MgSn₈ [I4/mmm, tetragonal] | HSE12s | calculated bandgap energy 0.00 eV